Simulation summary

DFT-PBEsol gives HfZrCu2 (P4mm) a density of electronic states g(E) within roughly 0.2 eV on either side of the Fermi level of 0.559 states/eV per atom and an average electron speed at the Fermi level of 4.961 10⁵ m/s.
AM05 gives In4NAs3 (#156) (under 3 GPa) a density of electronic states g(E) within roughly 0.2 eV on either side of the Fermi level of 0.094 states/eV per atom.
optB88-vdW gives palladium monogermanide (#198) (under 5 GPa) a density of electronic states g(E) within roughly 0.2 eV on either side of the Fermi level of 0.274 states/eV per atom.
vdW-DF-cx gives ZrIrCoAl (F-43m) a density of electronic states g(E) within roughly 0.2 eV on either side of the Fermi level of 0.389 states/eV per atom, an average electron speed at the Fermi level of 3.648 10⁵ m/s, a spin polarization near the Fermi level of 56.14 % and a largest single-site spin moment (m_max) of 0.947 μ_B.
DFT-r2SCAN gives Ti2AgCuAl2 (#187) a density of electronic states g(E) within roughly 0.2 eV on either side of the Fermi level of 0.912 states/eV per atom, a ħω_p (directional average) of 3.814 eV, an ω_p (basal plane) of 2.536 eV, an intraband plasma frequency ω_p (E ∥ c) of 5.548 eV, a ρ × λ (directional average) of 10.34 10⁻¹⁶ Ω m² and a ρ_0λ within the basal plane of 22.87 10⁻¹⁶ Ω m².
SG4 predicts that ScPdNi4 (#216) ([110] axis strained uniaxially by +3%) has a density of electronic states g(E) within roughly 0.2 eV on either side of the Fermi level of 1.181 states/eV per atom, a ΔE vs. the undeformed cell of 7.555 meV per atom and a uniaxial normal stress (compression negative) of 6.291 GPa.
DFT (LDA) predicts that CrB-type scandium monosilicide (#63) ([010] axis strained uniaxially by -1%) has a density of electronic states g(E) within roughly 0.2 eV on either side of the Fermi level of 0.509 states/eV per atom, an average electron speed at the Fermi level of 4.334 10⁵ m/s, a ΔE vs. the undeformed cell of 1.391 meV per atom and a uniaxial normal stress (compression negative) of -2.657 GPa.
DFT-r2SCAN predicts that barium diazenide (#139) (lattice parameters set to SrN2 values) has a density of electronic states g(E) within roughly 0.2 eV on either side of the Fermi level of 0.479 states/eV per atom.
AM05 gives YPd2As2 (#164) a density of electronic states g(E) within roughly 0.2 eV on either side of the Fermi level of 0.589 states/eV per atom.
DFT-HSE06 gives SrLaGa4 (#119) (lattice parameters set to SrLaSi4 values) a density of electronic states g(E) within roughly 0.2 eV on either side of the Fermi level of 0.568 states/eV per atom.
vdW-DF-cx predicts that ScHfN2 (#166) has a density of electronic states g(E) within roughly 0.2 eV on either side of the Fermi level of 0.222 states/eV per atom and an average electron speed at the Fermi level of 8.747 10⁵ m/s.
DFT-HSE06 gives Sn2AsSe (R-3m) a density of electronic states g(E) within roughly 0.2 eV on either side of the Fermi level of 0.469 states/eV per atom and an average electron speed at the Fermi level of 7.294 10⁵ m/s.
DFT-PBEsol predicts that BaRuAs (#129) (under biaxial strain of +2% in the (001) plane) has a density of electronic states g(E) within roughly 0.2 eV on either side of the Fermi level of 0.734 states/eV per atom, a ΔE vs. the undeformed cell of 8.545 meV per atom and an average in-plane stress (tensile positive) of 2.459 GPa.
r2SCAN+D3(BJ) gives B1 aluminium arsenide a density of electronic states g(E) within roughly 0.2 eV on either side of the Fermi level of 0.343 states/eV per atom, an average electron speed at the Fermi level of 7.510 10⁵ m/s and a total energy per atom referenced to the zinc-blende (B3) structure of 330.5 meV per atom.
rVV10 gives zirconium(IV) telluride (#166) (under biaxial strain of +0.5% in the (0001) plane) a density of electronic states g(E) within roughly 0.2 eV on either side of the Fermi level of 0.295 states/eV per atom, an average electron speed at the Fermi level of 4.389 10⁵ m/s, a ΔE vs. the undeformed cell of 0.281 meV per atom and an average in-plane stress (tensile positive) of 0.332 GPa.
PBEsol+U predicts that LuCoF6 (#148) has a density of electronic states g(E) within roughly 0.2 eV on either side of the Fermi level of 0.950 states/eV per atom, a spin polarization near the Fermi level of -100 % and a largest single-site spin moment (m_max) of 3.276 μ_B.